Computed values

| formula | space group | theory | result |
|---|---|---|---|
| La2MgAlO6 | R-3 | DFT-r2SCAN | avg. Bader charge (La) 2.14 e; avg. Bader charge (Mg) 1.75 e; avg. Bader charge (Al) 2.59 e; avg. Bader charge (O) -1.44 e |
| AsS<sub>2</sub> | C2/m, #12 | r²SCAN+rVV10 | avg. Bader charge (As) 0.90 e; avg. Bader charge (S) -0.45 e |
| Tl<sub>2</sub>TeBr<sub>2</sub>Cl<sub>4</sub> | I4/m, #87 | r²SCAN+rVV10 | avg. Bader charge (Tl) 0.77 e; avg. Bader charge (Te) 1.70 e; avg. Bader charge (Br) -0.47 e; avg. Bader charge (Cl) -0.57 e |
| ZnZr<sub>4</sub>N<sub>3</sub> | P6<sub>3</sub>/mmc, #194 | DFT-r2SCAN | avg. Bader charge (Zn) -1.11 e; avg. Bader charge (Zr) 1.76 e; avg. Bader charge (N) -1.97 e |
| Hf<sub>3</sub>Cu<sub>2</sub> | I4/mmm, #139 | DFT-r2SCAN | avg. Bader charge (Hf) 0.50 e; avg. Bader charge (Cu) -0.75 e |
| MnIrSi | P-62m | DFT-r2SCAN | avg. Bader charge (Mn) 0.92 e; avg. Bader charge (Ir) -1.62 e; avg. Bader charge (Si) 0.70 e |
| YHfZn17 | R3m | DFT-r2SCAN | avg. Bader charge (Y) 1.61 e; avg. Bader charge (Hf) 1.47 e; avg. Bader charge (Zn) -0.18 e |
| Cu<sub>2</sub>Te<sub>2</sub>Se | P-1, #2 | DFT-r2SCAN | avg. Bader charge (Cu) 0.30 e; avg. Bader charge (Te) -0.03 e; avg. Bader charge (Se) -0.53 e |
| RbMgHF<sub>2</sub> | P4/mmm, #123 | DFT-r2SCAN | avg. Bader charge (Rb) 0.85 e; avg. Bader charge (Mg) 1.76 e; avg. Bader charge (H) -0.79 e; avg. Bader charge (F) -0.91 e |
| In<sub>2</sub>GaF<sub>5</sub> | I4mm, #107 | r²SCAN+rVV10 | avg. Bader charge (In) 0.93 e; avg. Bader charge (Ga) 2.13 e; avg. Bader charge (F) -0.80 e |
| BaSrO<sub>2</sub> | P4/mmm, #123 | DFT-r2SCAN | avg. Bader charge (Ba) 1.46 e; avg. Bader charge (Sr) 1.55 e; avg. Bader charge (O) -1.51 e |
| Tl<sub>2</sub>TiF<sub>6</sub> | P-3m1, #164 | DFT-r2SCAN | avg. Bader charge (Tl) 0.92 e; avg. Bader charge (Ti) 2.53 e; avg. Bader charge (F) -0.73 e |